Computed values

ScTiSnN (space group P-6m2) was studied in PBEsol+DMFT, where its maximum dynamically screened moment of a d shell in the paramagnetic state equals 0.162 Bohr magnetons, its maximum instantaneous local moment of a d shell equals 1.573 Bohr magnetons and its effective mass enhancement equals 1.147.